First-principles data

ZrHf$_{2}$Ba$_{3}$O$_{9}$ (#164), neutral barium monovacancy (V$_{\mathrm{Ba}}$) (site 2 of 2), 45-atom supercell, referenced to the pure elements by HSE06 (remark: doubtful: it includes the strain energy of another functional's geometry) → defect formation energy 10.41 eV
RhNb$_{8}$ (#139), (110) surface plane, thickness t = 13.7 Å by r²SCAN → computed E$_{gap}$ 0.00 eV
Ca2SnO4 (Pbam), Au substituting for Sn, 1 in 4 by GGA-PBEsol → ΔE$_{sub}$ 5.54 eV
Ti3RhZn2 (P4mm), neutral C interstitial, 24-atom cell by GGA-PBEsol → density of states within about 0.4 eV of the Fermi energy 0.814 states/eV per atom
La$_{6}$Sb$_{5}$Se (#12), yttrium dopant on a lanthanum site (Y$_{\mathrm{La}}$) (site 1 of 2), substituted fraction x = 1/18 by r²SCAN → lattice parameter a 7.933 Å, cell length b 13.72 Å, lattice parameter c 7.933 Å, average bond length at the dopant site (6 nearest neighbors) 3.168 Å, lattice volume change on a per-atom basis -0.823 %
Co$_{8}$Ta$_{3}$Ti (#115), neutral tantalum monovacancy (V$_{\mathrm{Ta}}$) (next to 12 Co and 4 Ta), 24 atoms per supercell by GGA-PBEsol → density of states within about 0.4 eV of the Fermi energy 1.421 states/eV per atom, spin polarization ratio near the Fermi energy -4.68 %, total spin moment per cell 1.786 μB, maximum atom-resolved spin moment 0.138 μB
K2NiF4-type Ca2SiO4 (I4/mmm), (001) surface, 11.6 Å film by HSE06 → mean nearest-neighbor separation 1.958 Å, extent of the slab's atomic coordinates along the surface normal 9.413 Å, shortest interatomic distance d$_{min}$ 1.784 Å
Al$_{2}$Ga$_{3}$InN$_{6}$ (#5) by HSE06 → mean atomic volume 11.6 Å³ per atom
GaIn$_{4}$AsSb$_{4}$ (#160) by GGA-PBEsol → density of states within about 0.2 eV of the Fermi energy 0.047 states/eV per atom, G$_{VRH}$ 22.49 GPa, Young's modulus E in the Hill approximation 58.03 GPa, elastic tensor component C$_{11}$ 79.16 GPa, elastic tensor component C$_{12}$ 31.19 GPa, elastic tensor component C$_{13}$ 26.75 GPa
SnPb$_{2}$S$_{3}$ (#44), (010) surface plane, thickness t = 8.8 Å by GGA-PBEsol → IP 3.69 eV
Hg$_{4}$Ag$_{5}$P$_{8}$Cl$_{5}$ (#12), neutral silver monovacancy (V$_{\mathrm{Ag}}$) (3-fold site), 44-atom supercell, referenced to the pure elements by SevenNet-l3i5 (machine-learned potential) → defect formation energy 0.42 eV
cubic perovskite BaNbO3 (Pm-3m), Gd substituting for Ba, 1 in 8 by GGA-PBEsol → lattice parameter a 4.067 Å, lattice volume change on a per-atom basis -0.439 %
ZrPd2Al5 (I4/mmm), (100) surface, 6.1 Å film by r²SCAN → work function 4.55 eV
ZrHfSSe$_{3}$ (#156), neutral sulfur monovacancy (V$_{\mathrm{S}}$) (next to 3 Zr), 48-atom supercell, referenced to the pure elements by LDA (remark: doubtful: it includes the strain energy of another functional's geometry) → defect formation energy 4.28 eV
AgCa$_{2}$ (#140), (101) surface plane, thickness t = 12.2 Å by LDA (remark: doubtful) → density of states within about 0.2 eV of the Fermi energy 0.725 states/eV per atom
LaPt2SnP (P4/nmm), (110) surface, 8.9 Å film by r²SCAN → work function 4.07 eV
TaMo$_{2}$VS$_{8}$ (#25), bismuth dopant on a molybdenum site (Bi$_{\mathrm{Mo}}$) (site 2 of 2), substituted fraction x = 1/4 by HSE06+D3(BJ) → ΔE$_{sub}$ 5.58 eV
ZnHf$_{2}$C (#63) by PET-MAD-S 1.6 (machine-learned potential) → mean atomic volume 15.4 Å³ per atom
TiNb2Ru3 (P4/mmm), (110) surface, 6.4 Å film by r²SCAN → surface formation energy 2.40 J m-2
Ga$_{3}$In$_{3}$Sc$_{2}$N$_{8}$ (#156), silicon dopant on a gallium site (Si$_{\mathrm{Ga}}$) (site 1 of 3), substituted fraction x = 1/12 by r²SCAN → computed widest gap in the density of states around E$_{F}$ 0.927 eV, computed occupied-unoccupied gap 0.000 eV
Al$_{4}$Ni$_{2}$Co (#166), (0001) surface plane, thickness t = 19.4 Å by r²SCAN → surface formation energy 1.75 J m-2
Cd$_{3}$Mg$_{2}$S$_{3}$Se$_{2}$ (#160) by r²SCAN → harmonic mean of the directional hole effective masses 0.439 mₑ
BiGaZn (#216), neutral gallium monovacancy (V$_{\mathrm{Ga}}$), 24-atom supercell, referenced to the pure elements by r²SCAN+SOC (remark: doubtful) → defect formation energy -0.21 eV
IrBaO$_{5}$ (#2) by LDA → density of states within about 0.4 eV of the Fermi energy 0.585 states/eV per atom
Li2HgSiSe4 (I-42m), neutral Se vacancy, 32-atom cell, from the pure elements by GGA-PBEsol → defect formation energy 2.33 eV
BSe (#42), 2D form, 2 layers thick by HISS (remark: doubtful: the result may owe much to the strain of another method's geometry) → computed E$_{gap}$ 3.62 eV
VTi$_{2}$O$_{5}$ (#15), neutral oxygen monovacancy (v$_{\mathrm{O}}$) (next to 2 Ti and 1 V), 32 atoms per supercell by r²SCAN → mean radial displacement of the defect's first coordination shell (positive outward) -0.076 Å, largest displacement magnitude among host-lattice atoms 0.160 Å
Na$_{2}$Te$_{2}$AsPO$_{10}$ (#1) by MACE-MPA-0 (machine-learned potential) → mean atomic volume 14.8 Å³ per atom
TaLaO$_{4}$ (#13) by HSE06 → computed E$_{gap}$ 5.53 eV
PdCo$_{2}$Si$_{2}$ (#127), (100) surface plane, thickness t = 9.9 Å by r²SCAN (remark: doubtful: the cells may be in different spin or electronic states, so their differences needn't come from the stated change) → density of states within about 0.2 eV of the Fermi energy 0.650 states/eV per atom
AgAuS2 (P-1), Cu substituting for Ag, 1 in 9 by GGA-PBEsol → density of states within about 0.4 eV of the Fermi energy 0.178 states/eV per atom
Ir4Rh (R-3m), (10-11) surface, 9.3 Å film by HSE12s → work function 5.23 eV